Simulation summary

| crystal | method | remark | energy of reaction with all species adsorbed separately [eV] |
|---|---|---|---|
| reaction CoCp(CO)2* → Co(cyclo[CCHCHCHCH])(CO)2* + H* on Co(0001) | rev-vdW-DF2 | this method puts whole depositions too far uphill | -0.09 |